Simulation summary

* SrH2PbO2BrCl (space group Cm), +2% uniaxial strain along [100]: PBEsol frequency of the lowest Γ-point optical mode (negative values denote imaginary frequencies) 47.62 cm^-1, average ε_∞ 3.905, orientationally averaged refractive index in the long-wavelength limit 1.976
* Pb2CdS3 (space group Immm), +4.5% biaxial strain in the (001) plane: r²SCAN frequency of the lowest Γ-point optical mode (negative values denote imaginary frequencies) -91.38 cm^-1, average ε_∞ 11.29, orientationally averaged refractive index in the long-wavelength limit 3.360
* B2 RuAl (space group Pm-3m), +1.5% biaxial strain in the (110) plane, other dimensions held: PBEsol frequency of the lowest Γ-point optical mode (negative values denote imaginary frequencies) 292.6 cm^-1
* ordered Cs0.5K0.5H (space group R3m), on the lattice of CsRbH2: r²SCAN frequency of the lowest Γ-point optical mode (negative values denote imaginary frequencies) 47.01 cm^-1, average ε_∞ 2.725, orientationally averaged refractive index in the long-wavelength limit 1.651, birefringence (n_e − n_o) 0.023
* A7 Sb, -1% biaxial strain in the (11-20) plane: HSE06 frequency of the lowest Γ-point optical mode (negative values denote imaginary frequencies) 123.6 cm^-1
* La3CuGe3 (lanthanum copper germanide) (space group Imm2): HSE06 frequency of the lowest Γ-point optical mode (negative values denote imaginary frequencies) 56.54 cm^-1
* Pt3Se4Te2 (space group P3m1): r²SCAN+D3(BJ) frequency of the lowest Γ-point optical mode (negative values denote imaginary frequencies) 30.42 cm^-1
* ZnCuY2As2O2 (space group P-4m2), +1.6% biaxial strain in the (110) plane: MACE-MPA-0 (machine-learned potential) frequency of the lowest Γ-point optical mode (negative values denote imaginary frequencies) 50.09 cm^-1